First-principles data

K$_{5}$AgO$_{2}$Po [P4/mmm]; DFT-r2SCAN; formation energy per atom -1.1 eV atom⁻¹